Calculations on InZn₂Y₆ (Immm, #71) with r²SCAN yield a mean Bader basin volume (Y) of 23.1 Å³, a mean Bader basin volume (Zn) of 31.3 Å³ and a mean Bader basin volume (In) of 47.6 Å³.

With r²SCAN, we obtain for Zn₁₀MgSr (Pmmm, #47) a mean Bader basin volume (Sr) of 18.3 Å³, a mean Bader basin volume (Mg) of 7.9 Å³ and a mean Bader basin volume (Zn) of 17.9 Å³.

Calculations on CrAgNa₂Cl₆ (P2₁/c, #14) with r²SCAN+U yield a mean Bader basin volume (Na) of 9.7 Å³, a mean Bader basin volume (Ag) of 19.0 Å³, a mean Bader basin volume (Cr) of 9.3 Å³ and a mean Bader basin volume (Cl) of 28.6 Å³.

Calculations on Fe₂Mn₃O₈ (C2/m, #12) with r²SCAN+U yield a mean Bader basin volume (Mn) of 6.7 Å³, a mean Bader basin volume (Fe) of 10.3 Å³ and a mean Bader basin volume (O) of 11.9 Å³.

Calculations on Ga₂Pd₄ScY (P6̄m2, #187) with r²SCAN yield a mean Bader basin volume (Y) of 15.0 Å³, a mean Bader basin volume (Sc) of 11.2 Å³, a mean Bader basin volume (Pd) of 21.1 Å³ and a mean Bader basin volume (Ga) of 15.9 Å³.

Calculations on Co₂SrSb₂ (I4/mmm, #139) with r²SCAN yield a mean Bader basin volume (Sr) of 19.0 Å³, a mean Bader basin volume (Co) of 15.6 Å³ and a mean Bader basin volume (Sb) of 27.8 Å³.

Calculations on Sr2Au7Ga2 (C2/m) with r²SCAN yield a mean Bader basin volume (Sr) of 18.8 Å³, a mean Bader basin volume (Au) of 24.3 Å³ and a mean Bader basin volume (Ga) of 16.8 Å³.

With r²SCAN+rVV10, we obtain for C20H31N8O11V3Zn2 (P1) a mean Bader basin volume (Zn) of 10.9 Å³, a mean Bader basin volume (V) of 7.8 Å³, a mean Bader basin volume (C) of 9.0 Å³, a mean Bader basin volume (O) of 18.5 Å³, a mean Bader basin volume (N) of 11.7 Å³ and a mean Bader basin volume (H) of 5.8 Å³.

Calculations on (H3O)2KAlF6 (Pa-3) with r²SCAN yield a mean Bader basin volume (K) of 19.2 Å³, a mean Bader basin volume (Al) of 3.0 Å³, a mean Bader basin volume (O) of 17.6 Å³, a mean Bader basin volume (H) of 1.2 Å³ and a mean Bader basin volume (F) of 15.5 Å³.

Calculations on LaYC (P3m1) with r²SCAN+rVV10 yield a mean Bader basin volume (La) of 30.0 Å³, a mean Bader basin volume (Y) of 24.9 Å³ and a mean Bader basin volume (C) of 20.9 Å³.

With r²SCAN+U, we obtain for GaMoO3 (C2/c) a mean Bader basin volume (Ga) of 9.1 Å³, a mean Bader basin volume (Mo) of 13.1 Å³ and a mean Bader basin volume (O) of 14.3 Å³.

Calculations on TlFeBr3 (Pnma) with r²SCAN+U+rVV10 yield a mean Bader basin volume (Tl) of 29.3 Å³, a mean Bader basin volume (Fe) of 12.1 Å³ and a mean Bader basin volume (Br) of 32.1 Å³.